DFT (r2SCAN) run on interstitial H near the interface between nitrided SiO₂ and the polar faces of 4H-SiC, defect 3.5 Å deep in amorphous SiO₂ from interface no. 1, nitridated SiO₂ on the Si face of (0001) 4H-SiC, bonding to 1 O at net charge +1 and 1 Si at -1 (remark: one site in one model; shallow levels aren't counted; its depth differs with its charge) finished: thermodynamically stable charge state with E_F at the 4H-SiC valence band maximum = 1 e, most stable charge state when E_F lies at the CBM of 4H-SiC = -1 e